Computed values

Task: estimate the SevenNet-l3i5 (machine-learned potential) result for Sc3RuCoGa4 in P-6 (-0.8% biaxial strain in the (0001) plane).
Answer: energy relative to the unstrained cell 1.037 meV/atom and mean in-plane stress, positive in tension -1.243 GPa

Q: What does PBEsol give for tetragonal La2AsPO8 in I-4 (+2% uniaxial strain parallel to [100])?
A: The energy relative to the unstrained cell is 1.521 meV/atom and the uniaxial stress, positive in tension is 1.995 GPa.